r2SCAN+rVV10 predicts that the reaction Ga(CH3)3(g) → Ga(CH3)2* + CH3* (dissociative adsorption; Ga(CH3)2 goes to the N atom and CH3 to the In atom) at two top atoms that face each other across a trough (bare In and bare N) on InN(10-10) surface without adsorbates (in-plane supercell area 1.61 nm²) has a QTAIM (Bader) charge of the reacting In atom at the transition state of 1.52 e, a QTAIM (Bader) charge of the reacting N atom at the transition state of -1.53 e, a QTAIM (Bader) charge of the reacting Ga atom at the transition state of 1.38 e and a QTAIM (Bader) charge of the reacting C atom at the transition state of -0.47 e.